{"formula": "Ni2Ir5Pt2", "sg": "P-3m1", "xc": "r²SCAN", "enthalpy of formation [eV per atom]": 0.0}
{"formula": "orthorhombic Ga₃Hf₄Y₂N₃", "sg": "Cmcm", "xc": "r²SCAN", "enthalpy of formation [eV per atom]": -1.3}
{"formula": "tetragonal V₄Ga₆Ca₅O₂₄", "sg": "I4₁22", "xc": "HSE06", "enthalpy of formation [eV per atom]": -2.5}
{"formula": "Cs4SnTe3Se", "sg": "Pnma", "xc": "r²SCAN", "enthalpy of formation [eV per atom]": -1.1}
{"formula": "tetragonal Sc₂₄BaS₂₅", "sg": "I4/m", "xc": "r²SCAN", "enthalpy of formation [eV per atom]": -2.1}
{"formula": "tetragonal Hf₃Te₂", "sg": "I4/mmm", "xc": "optB86b-vdW", "enthalpy of formation [eV per atom]": -0.6}
{"formula": "cubic ZnPdTi₆", "sg": "Pm-3", "xc": "optB88-vdW", "enthalpy of formation [eV per atom]": -0.2}
{"formula": "triclinic NiHN₃O₉", "sg": "P1", "xc": "r²SCAN+U+rVV10", "enthalpy of formation [eV per atom]": -0.6}
{"formula": "Ir3Si4", "sg": "Pnma", "xc": "r²SCAN", "enthalpy of formation [eV per atom]": -0.7}
{"formula": "trigonal Hf₄Y₂BaSe₁₂", "sg": "P-31m", "xc": "r²SCAN+rVV10", "enthalpy of formation [eV per atom]": -1.8}
{"formula": "tetragonal Zr₃Ge₂As", "sg": "I-4m2", "xc": "r²SCAN", "enthalpy of formation [eV per atom]": -1.0}
{"formula": "tetragonal Rb₂O (rubidium oxide)", "sg": "P4₂/mnm", "xc": "r²SCAN+rVV10", "enthalpy of formation [eV per atom]": -1.0, "expt.": "Rb2O (antifluorite, Fm-3m): formation enthalpy = -330 kJ/mol, or -1.14 eV/atom (298 K)"}
{"formula": "cubic HgMg₃₁O₃₂", "sg": "Pm-3m", "case": "no spin", "xc": "r²SCAN", "enthalpy of formation [eV per atom]": -2.9}
{"formula": "triclinic ZrGa₆ZnCu₁₆B₈S₃₂", "sg": "P1", "xc": "r²SCANh", "enthalpy of formation [eV per atom]": -0.6}
{"formula": "monoclinic BeCu₄Si₂S₇", "sg": "Cc", "xc": "HSE06", "enthalpy of formation [eV per atom]": -0.7}
{"formula": "rhombohedral Ni₈O₉", "sg": "R-3m", "xc": "r²SCAN+U+rVV10", "enthalpy of formation [eV per atom]": -1.1}
{"formula": "monoclinic VNi₂₃Mg₁₂O₃₆", "sg": "Cm", "xc": "r²SCAN+U", "enthalpy of formation [eV per atom]": -1.9}
{"formula": "hexagonal Al₇Ga₂As₉", "sg": "P6₃cm", "xc": "HSEsol", "enthalpy of formation [eV per atom]": -0.6}
{"formula": "rhombohedral Y₃BiC₆N₁₂", "sg": "R3", "xc": "r²SCAN", "enthalpy of formation [eV per atom]": -0.6}
{"formula": "orthorhombic Si₂CN₄", "sg": "Aea2", "xc": "HSEsol", "enthalpy of formation [eV per atom]": -0.8}
{"formula": "monoclinic TiNiCu₂O₄", "sg": "P2/c", "xc": "r²SCAN+U", "enthalpy of formation [eV per atom]": -1.8}
{"formula": "rhombohedral Sc₂O₃ (scandium oxide)", "sg": "R-3c", "xc": "HSE06", "enthalpy of formation [eV per atom]": -3.7, "expt.": "Sc2O3 (cubic, Ia-3): formation enthalpy = -1908 kJ/mol (298 K)"}
{"formula": "Zr4SnB2N2", "sg": "P63mc", "xc": "PBEsol", "enthalpy of formation [eV per atom]": -1.4}
{"formula": "KAgSe", "sg": "P4/nmm", "xc": "r²SCAN+rVV10", "enthalpy of formation [eV per atom]": -0.8}